Calculated properties

Calculations on orthorhombic ordered Ba0.5Ca0.5Mg3 [Amm2] with r2SCAN yield an ε2 at 3 eV excluding the intraband (Drude) term of 4.6 and an ε2 at 5 eV excluding the intraband (Drude) term of 2.0.
Calculations on Ac [Fm-3m] with r2SCAN yield an ε2 at 3 eV excluding the intraband (Drude) term of 13 and an ε2 at 5 eV excluding the intraband (Drude) term of 1.8.
With r2SCAN+rVV10, we obtain for orthorhombic Ba2Pd5Sb4 [Fmmm] an ε2 at 3 eV excluding the intraband (Drude) term of 8.6 and an ε2 at 5 eV excluding the intraband (Drude) term of 7.5.
Calculations on BaAl2GeSi [P3m1] with r2SCAN yield an ε2 at 3 eV excluding the intraband (Drude) term of 19 and an ε2 at 5 eV excluding the intraband (Drude) term of 9.3.
With r2SCAN, we obtain for orthorhombic Sc3OsZn2 [Cmmm] an ε2 at 3 eV excluding the intraband (Drude) term of 14 and an ε2 at 5 eV excluding the intraband (Drude) term of 9.6.
Calculations on orthorhombic SrYCuSi3 [Fmmm] with r2SCAN yield an ε2 at 3 eV excluding the intraband (Drude) term of 14 and an ε2 at 5 eV excluding the intraband (Drude) term of 8.7.
Calculations on USb [Pm-3m] with r2SCAN+rVV10 yield an ε2 at 3 eV excluding the intraband (Drude) term of 16 and an ε2 at 5 eV excluding the intraband (Drude) term of 13.
Calculations on orthorhombic ordered HfGa0.5Al0.5 [Amm2] with r2SCAN yield an ε2 at 0.5 eV excluding the intraband (Drude) term of 28, an ε2 at 0.75 eV excluding the intraband (Drude) term of 20, an ε2 at 1 eV excluding the intraband (Drude) term of 18, an ε2 at 1.25 eV excluding the intraband (Drude) term of 16, an ε2 at 1.5 eV excluding the intraband (Drude) term of 15 and an ε2 at 2 eV excluding the intraband (Drude) term of 15.
With r2SCAN, we obtain for orthorhombic La2Ag2Sn3 [Cmcm] an ε2 at 0.5 eV excluding the intraband (Drude) term of 37, an ε2 at 0.75 eV excluding the intraband (Drude) term of 27, an ε2 at 1 eV excluding the intraband (Drude) term of 19, an ε2 at 1.25 eV excluding the intraband (Drude) term of 20, an ε2 at 1.5 eV excluding the intraband (Drude) term of 23 and an ε2 at 2 eV excluding the intraband (Drude) term of 21.
Calculations on Ti5Au2C3 [R-3m] with r2SCAN yield an ε2 at 0.5 eV excluding the intraband (Drude) term of 46, an ε2 at 0.75 eV excluding the intraband (Drude) term of 52, an ε2 at 1 eV excluding the intraband (Drude) term of 60, an ε2 at 1.25 eV excluding the intraband (Drude) term of 32, an ε2 at 1.5 eV excluding the intraband (Drude) term of 25 and an ε2 at 2 eV excluding the intraband (Drude) term of 17.
Calculations on orthorhombic TiPdPt4 [Cmmm] with r2SCAN yield an ε2 at 0.5 eV excluding the intraband (Drude) term of 103, an ε2 at 0.75 eV excluding the intraband (Drude) term of 54, an ε2 at 1 eV excluding the intraband (Drude) term of 35, an ε2 at 1.25 eV excluding the intraband (Drude) term of 37, an ε2 at 1.5 eV excluding the intraband (Drude) term of 38 and an ε2 at 2 eV excluding the intraband (Drude) term of 42.
Calculations on tetragonal TiTaNb2 [P4/mmm] with r2SCAN yield an ε2 at 3 eV excluding the intraband (Drude) term of 17 and an ε2 at 5 eV excluding the intraband (Drude) term of 16.